Simulation summary

- a-InGaZnO4, O atom (bonded to 1 In and 2 Ga; to 1 In, 2 Ga and 1 Zn without the defect; 2.89 Å from the defect) at an O vacancy holding one H (charge +1; as H on metal; the missing O was bonded to 1 In, 1 Ga and 2 Zn; nearest metals Ga at 1.9 Å, In at 2.3 Å, Zn at 2.6 Å, Zn at 3.1 Å and In at 3.6 Å): DFT-r2SCAN (remark: such values missed their lab check; a learned potential made the glass; includes a lasting rearrangement of the glass) ¹⁷O quadrupole coupling constant (C_Q) 5.24 MHz, EFG asymmetry parameter η 0.53
- single Ir adatom at a B-type step on Ir(111) with Al in every other edge site: RPBE (remark: the same calculation in r2SCAN+rVV10 missed its lab check on metal adatoms; the adatom is metastable, as it's lower once it enters or rearranges the surface; the added element's arrangement is assumed) adsorption energy at the step foot, relative to the free atom (negative = bound) -5.618 eV
- atomic H adlayer on Si-terminated Mo5Si3(110), cell cross-section 1.01 nm^2: harmonic free energies on RPBE//rev-vdW-DF2 (remark: not checked against measurements; rough, and ignores reactions) equilibrium adsorbate coverage at 200 °C, p(H2) = 10 Pa 0.0 per nm², equilibrium adsorbate coverage at 300 °C, p(H2) = 10 Pa 0.0 per nm², equilibrium adsorbate coverage at 400 °C, p(H2) = 10 Pa 0.0 per nm²
- amorphous In-Zn oxide (In:Zn = 1:1), Zn atom (neighbours O at 1.91, 1.96, 1.97 and 2.04 Å; nearest metal In at 2.91 Å; 3.96 Å from the defect) at interstitial H (charge +1; as a hydroxyl; nearest metals In at 2.3 Å, Zn at 2.5 Å, In at 2.6 Å, In at 2.6 Å and In at 2.9 Å): DFT-r2SCAN (remark: not checked against measurements; a learned potential made the glass; without the cell's charged background, about 0.2 eV higher per unit of positive charge; with the core hole its sign may differ) initial-state Zn 1s core-level shift (CLS) from the mean Zn binding energy in the defect-free film 0.02 eV, initial-state Zn 1s core-level binding energy shift relative to the same atom in the defect-free structure 0.28 eV
- gas-phase reaction Ru(iPrCp)2 → Ru(iPrCp) + iPrCp: r²SCAN-D4//PBE0-D3(BJ) (remark: not checked against measurements) bond-breaking enthalpy at 298 K 570.7 kJ mol⁻¹
- individual Ag adatom on the (2×1) reconstruction of Si(100) with all dimer atoms singly H-terminated, no reaction with the surface: HSE06+D3(BJ)//r²SCAN+rVV10 (remark: the same calculation in r2SCAN+rVV10 missed its lab check) atomic binding energy to the surface, referenced to the atom in vacuum (positive if bound) 1.08 eV
- Hf [P63/mmc], Si on Hf's site at the I2 stacking fault on (0001): DFT-r2SCAN shortest interatomic distance from Si at the site adjacent to the fault plane (closest site) 3.054 Å, shortest bond length of Si in the bulk-like region away from the fault 3.04 Å, ΔV_rel at a site remote from the fault plane -11.9 Å³
- the reaction MoO2I* → MoOI* + O* on Mo(110) precovered with 6.2 O per nm², 1.12 nm² cell: optB88-vdW//rev-vdW-DF2 (remark: this method puts whole depositions too far uphill; the layer rearranges into a higher form than its reference, and a lower one may exist) reaction energy at infinite separation of the adsorbed species -0.65 eV
- a-In-Ga-O (cation ratio In:Ga = 1:1), O atom (bonded to 1 In and 2 Ga; to 3 Ga without the defect; 2.11 Å from the defect) at an O vacancy holding one H (charge +1; as H on metal; the missing O was bonded to 2 In and 1 Ga; nearest metals In at 1.8 Å, In at 2.0 Å, Ga at 2.8 Å, In at 3.6 Å and Ga at 3.7 Å): HSE06 on r²SCAN geometries (remark: such values missed their lab check; a learned potential made the glass; includes a lasting rearrangement of the glass) ¹⁷O quadrupole coupling constant (C_Q) 5.71 MHz
- gaseous AlH2I: ωB97X-D3(BJ) permanent electric dipole moment (μ) 1.02 D
- an 8-layer stack of WS2 in AbA BcB CaC AbA BcB CaC AbA BcB stacking, sites lettered from the bottom, anions in capitals: optB86b-vdW (remark: not checked against measurements) Ev vs. top-surface vacuum level -5.417 eV, CB edge position vs. top vacuum level -4.523 eV
- gas-phase dissociative electron attachment e⁻ + GeHEt3 → GeEt3 + H⁻: PBE0-D3(BJ)//ωB97X-D3(BJ) (remark: not checked against measurements) reaction threshold energy from thermochemistry at 0 K 2.89 eV
- amorphous In-Ga-Zn oxide (In:Ga:Zn = 1:3:2), O atom (bonded to 2 Ga and 1 Zn at 1.83 to 2.00 Å), defect-free, quenched sample 1: r²SCAN with semicore states (remark: such values missed their lab check; a learned potential made the glass) ¹⁷O quadrupole coupling constant (C_Q) -6.33 MHz
- pristine Ru(0001), Al atom (bonded to 3 N, and to 3 Ru of the surface) of intact adsorbed Al(NMe2)3, coverage 0.99 × 10¹⁴ cm⁻²: r²SCAN+rVV10 Al–N bond length 1.90 Å, adsorbate–surface Al–Ru bond length 2.57 Å, vertical distance above the highest heavy atom of the adsorbate-free surface 2.1 Å
- [RuO3(OH)2]²⁻ dissolved in water, trigonal bipyramidal, triplet: ωB97M-V/SMD//B3LYP-D4 with no outer waters lowest Ru–oxo Wiberg bond index 1.23, maximum ruthenium–oxo bond order (Wiberg) 1.24, ruthenium–hydroxo Wiberg bond order (WBO) 0.41
- zinc-blende InP [F-43m], Sn on In's site next to a vacancy of In, in the lowest form on its migration path: DFT-r2SCAN (remark: this method missed its lab check) lowest principal value of the defect elastic dipole, q = -2, Fermi energy at the valence-band maximum (expansion positive) -9.6 eV, intermediate principal value of the elastic dipole tensor (positive = expansive) for charge state -2, Fermi level at the VBM -9.4 eV, largest elastic dipole eigenvalue at charge -2, Fermi energy at the valence-band maximum (positive if the lattice expands) -8.8 eV
- LaLuO3 perovskite, P21/m phase, (001) film, biaxial strain of +1%, a ≤ b in pseudocubic notation: PBEsol on r²SCAN+rVV10 geometries (remark: not checked against measurements) average Born effective charge of O along the a axis -2.71 e, average O Born charge Z* parallel to b -2.53 e, average c-axis Born charge of oxygen -2.71 e
- vacuum-separated Hf0.5Zr0.5O2 (110) slab containing 8 cation planes and constructed from the non-centrosymmetric orthorhombic structure (space group Pca2_1), polar c axis, alternating Hf/Zr planes, 3 × (O → 2 F) per 37 Å² surface cell on each side: PBEsol on r²SCAN+rVV10 geometries (remark: not checked against measurements) bulk energy of the parent phase with respect to monoclinic P21/c bulk 55.8 meV per cation
- native copper oxide modeled as Cu2O(100) with 5.6 bridging OH nm⁻², reaction Hf(NMe2)4 → Hf(NMe2)3* + NMe2* (Hf(NMe2)4 = tetrakis(dimethylamido)hafnium) at a full inhibitor layer of 3-hexyne (bound by hexyne + H* → C6H11*; 2.8 per nm²), 1.43 nm² supercell, gas pressure 10 Pa: transition-state theory on r²SCAN+rVV10 (remark: not checked against measurements; a higher saddle may lie on the way; an unconfirmed saddle; with estimated vibrations) log10 of the forward prefactor in s⁻¹ at 250 °C, with the adsorbed state as the initial state 9.9, log10 of the rate constant from the adsorbed state in s⁻¹ at 250 °C -11.4
- NH2/NH-terminated β-Si3N4(0001) with 6.0 NH2 nm⁻² and 6.0 NH nm⁻², N atom (in C6H19HfN4; bonded to 2 C and Hf; one of 2 alike) of the adsorbed product of the step N-Hf(NEtMe)3* + N2H4 → N-Hf(NEtMe)2(NHNH2)* + HNEtMe (earlier: Hf(NEtMe)4 binds at N-H and loses NEtMe as HNEtMe), coverage 0.67 × 10¹⁴ cm⁻²: r²SCAN+rVV10 (remark: the product may have lower forms) d_min(N–C) 1.44 Å, distance from N to its farthest bonded C neighbor 1.45 Å, N–Hf bond length 2.05 Å, vertical distance above the highest heavy atom of the adsorbate-free surface 3.0 Å
- hydrogenated amorphous silicon carbide (SiC:H) with 42% H (modelled as Si40C44H60), one Ne atom, at one cell's bottleneck, centred 1.37 Å from the nearest atom of the undisturbed glass, closest contact Ne to H 2.03 Å: PBE0-D3(BJ) on r²SCAN+rVV10 geometries (remark: not checked against measurements; the glass is a bond-switching model) energy barrier for permeation from the gas phase to the highest saddle point on the most favourable path through the glass 0.42 eV, activation energy for diffusion, from the most stable site to the top of the easiest path through the glass 0.48 eV
- platinum [Fm-3m], decohesion between adjacent (110) planes, fracture between adjacent planes of atoms initially 1.39 Å apart: DFT-r2SCAN (remark: a lower, probably false magnetic state was set aside) normal traction Tn at rigid opening δ = 1.4 Å 17.3 GPa, normal traction Tn at rigid opening δ = 1.9 Å 10.0 GPa, normal traction Tn at rigid opening δ = 2.6 Å 4.19 GPa, normal traction Tn at rigid opening δ = 3.6 Å 0.92 GPa
- low quartz (silicon(IV) oxide), aluminum at the silicon position: DD-RSH-CAM (remark: a lower state may be missing; this method missed its lab check on levels) emission linewidth at room temperature for electron capture by the 0 charge state 1.00 eV
- surface reaction SiH4_ads + Br_ads → SiH3_ads + HBr_ads on Si-terminated NbSi2(10-12): harmonic transition-state theory on rev-vdW-DF2 (remark: this method missed its lab check on barriers; the surface itself rearranges; a lower path, on which other bonds change too, may exist; only an estimate, as no saddle converged) log10 of the forward rate constant in s⁻¹ at 200 °C, per site at unit coverages -5.3, log10 of the forward rate constant in s⁻¹ at 300 °C, per site at unit coverages -2.0, log10 of the forward rate constant in s⁻¹ at 400 °C, per site at unit coverages 0.4, log10 of the reverse rate constant in s⁻¹ at 300 °C, per site at unit coverages 7.6